Calculated properties

Q: What does HSE06 give for BMoW (Cmcm)?
A: The density of states within about 0.2 eV of the Fermi energy is 0.308 states/eV per atom.

Q: What does HSE06 give for Zr2Al (I4/mcm)?
A: The density of states within about 0.2 eV of the Fermi energy is 0.823 states/eV per atom.

Q: What does HSE06 give for PtAu4 (I4/m) (-1.5% biaxial strain in the (100) plane)?
A: The density of states within about 0.2 eV of the Fermi energy is 0.264 states/eV per atom, the strain energy is 3.705 meV atom⁻¹ and the average in-plane stress (tensile positive) is -2.285 GPa.

Q: What does HSE06 give for IrMgPtTi (F-43m)?
A: The density of states within about 0.2 eV of the Fermi energy is 0.528 states/eV per atom and the mean Fermi velocity ⟨v_F⟩ is 5.449 10⁵ m/s.

Q: What does PBEsol give for PtTaTiW (P4mm)?
A: The density of states within about 0.2 eV of the Fermi energy is 0.685 states/eV per atom, the mean Fermi velocity ⟨v_F⟩ is 3.786 10⁵ m/s, the modulus of rigidity (Hill average) is 69.96 GPa, the VRH-averaged elastic modulus E is 190.8 GPa, the elastic tensor component C11 is 325.6 GPa and the elastic tensor component C12 is 208.2 GPa.

Task: estimate the HSE06 result for AsNSr6 (C2/m) (-3% uniaxial strain along [100]).
Answer: density of states within about 0.2 eV of the Fermi energy 0.647 states/eV per atom, strain energy 3.628 meV atom⁻¹ and σ (uniaxial, tension positive) -0.850 GPa

Q: What does r2SCAN give for Mo4Ta (I4/m) (+3.6% biaxial strain in the (001) plane)?
A: The density of states within about 0.2 eV of the Fermi energy is 0.496 states/eV per atom, the strain energy is 61.99 meV atom⁻¹ and the average in-plane stress (tensile positive) is 16.22 GPa.

Q: What does HSE06 give for β-Sn (I41/amd)?
A: The density of states within about 0.2 eV of the Fermi energy is 0.416 states/eV per atom and the mean Fermi velocity ⟨v_F⟩ is 14.22 10⁵ m/s.

Task: estimate the MS-B86bl result for PdPtZnZr (Imm2) (on the lattice of ZrPtNiZn).
Answer: density of states within about 0.2 eV of the Fermi energy 0.524 states/eV per atom and mean Fermi velocity ⟨v_F⟩ 5.121 10⁵ m/s

Task: estimate the LDA result for Cu3AsTe4 (P-43m) (at 0.5 GPa).
Answer: density of states within about 0.2 eV of the Fermi energy 0.490 states/eV per atom

Q: What does HSE06 give for Al4AsGaN4 (Imm2)?
A: The density of states within about 0.2 eV of the Fermi energy is 0.085 states/eV per atom.

Task: estimate the r2SCAN result for As4BIn4P (Imm2).
Answer: density of states within about 0.2 eV of the Fermi energy 0.048 states/eV per atom

Task: estimate the HISS result for IrNb (P2/m).
Answer: density of states within about 0.2 eV of the Fermi energy 0.624 states/eV per atom

Q: What does WC give for Zr3ScAg4 (I4mm)?
A: The density of states within about 0.2 eV of the Fermi energy is 0.640 states/eV per atom.

Q: What does PBEsol give for NiPt2Ru5 (I4/mmm) (on the lattice of Co2NiRu5)?
A: The density of states within about 0.2 eV of the Fermi energy is 1.094 states/eV per atom.

Task: estimate the MS0 result for AlLuOY2 (P4/mmm) (at 5 GPa).
Answer: density of states within about 0.2 eV of the Fermi energy 0.561 states/eV per atom

Q: What does PBEsol give for MnGaGe (P4/nmm) (+1.5% shear strain between [110] and [001])?
A: The density of states within about 0.2 eV of the Fermi energy is 0.645 states/eV per atom, the spin polarization around the Fermi energy is -54.73 %, the largest local spin magnetic moment μ_spin is 1.771 μB, the strain energy is 0.831 meV atom⁻¹ and the shearing stress is 1.228 GPa.
When unstrained MnGaGe (Cu2Sb type, P4/nmm) is measured, the ordered moment is 1.66 μB (for Mn, M(I) site).

Q: What does HISS give for HfNi5 (Cmmm) (-3% biaxial strain in the (100) plane)?
A: The density of states within about 0.2 eV of the Fermi energy is 0.304 states/eV per atom, the strain energy is 20.62 meV atom⁻¹ and the average in-plane stress (tensile positive) is -9.934 GPa.

Q: What does r2SCAN give for AgCsF5 (C2/m)?
A: The density of states within about 0.2 eV of the Fermi energy is 0.074 states/eV per atom.

Q: What does r2SCAN give for Ga4LaSr (I-4m2) (on the lattice of SrLaSi4)?
A: The density of states within about 0.2 eV of the Fermi energy is 0.687 states/eV per atom, the intraband plasma frequency ω_p (isotropic average) is 4.062 eV, the intraband plasma frequency ω_p (E ∥ ab) is 3.675 eV, the ω_p ∥ c is 4.743 eV, the orientationally averaged ρλ figure of merit is 14.42 10⁻¹⁶ Ω m² and the ρ_0λ within the basal plane is 16.48 10⁻¹⁶ Ω m².

Q: What does PBEsol give for Ta2V (P4/nmm)?
A: The density of states within about 0.2 eV of the Fermi energy is 1.461 states/eV per atom.

Task: estimate the r2SCAN result for AgIr7 (P4/mmm) (-0.5% biaxial strain in the (110) plane).
Answer: density of states within about 0.2 eV of the Fermi energy 0.842 states/eV per atom, strain energy 1.163 meV atom⁻¹ and average in-plane stress (tensile positive) -2.623 GPa

Task: estimate the rVV10 result for Al3As2InN2 (Cm).
Answer: density of states within about 0.2 eV of the Fermi energy 0.116 states/eV per atom

Q: What does MS2 give for Cu2CdGeSeSTe2 (Cm)?
A: The density of states within about 0.2 eV of the Fermi energy is 0.030 states/eV per atom.